[PBE] MoS₂ (molybdenum(IV) sulfide), As replacing S in a sheet, 1/24 substitution (remark: doubtful: it includes the strain energy of another functional's geometry): ΔE_sub = 2.06 eV